Simulation summary

r2SCAN gives tin on the silicon site neighboring phosphorus on the silicon site in α-quartz SiO2 (N↑ − N↓ equivalent to 0 μB at q = +1 and 1 μB at q = 0) (remark: such values missed their lab check) a relaxation energy (charge +1, from the geometry of charge 0) of 1.99 eV and a relaxation energy (charge 0, from the geometry of charge +1) of 1.65 eV.
HISS predicts that an aluminum vacancy defect neighboring carbon on the nitrogen site in wurtzite AlN in No. 186 (spin state with total moment 0 μB for defect charge -2 and 1 μB for defect charge -3, metastable form of the defect at charge -2) (remark: the pair isn't bound at some charges; such values missed their lab check) has a relaxation energy (charge -2, from the geometry of charge -3) of 0.73 eV, a Huang Rhys factor (charge -2, from the geometry of charge -3) of 12, an effective phonon energy (charge -2, along the -2/-3 configuration coordinate) of 51 meV, a relaxation energy (charge -3, from the geometry of charge -2) of 0.75 eV, a Huang Rhys factor (charge -3, from the geometry of charge -2) of 12 and an effective phonon energy (charge -3, along the -2/-3 configuration coordinate) of 52 meV.
DD-r2SCAN predicts that a gallium vacancy defect neighboring tin on the gallium site in ZnGaInO4 in No. 10 (no cation disorder, net spin moment per supercell 2 μB in charge state 0 and 1 μB in charge state -1) (remark: one charge is never the lowest (negative U); the spin is unsure; such values missed their lab check) has a relaxation energy (charge 0, from the geometry of charge -1) of 1.04 eV, a Huang Rhys factor (charge 0, from the geometry of charge -1) of 36, an effective phonon energy (charge 0, along the 0/-1 configuration coordinate) of 24 meV, a relaxation energy (charge -1, from the geometry of charge 0) of 1.35 eV, a Huang Rhys factor (charge -1, from the geometry of charge 0) of 41 and an effective phonon energy (charge -1, along the 0/-1 configuration coordinate) of 29 meV.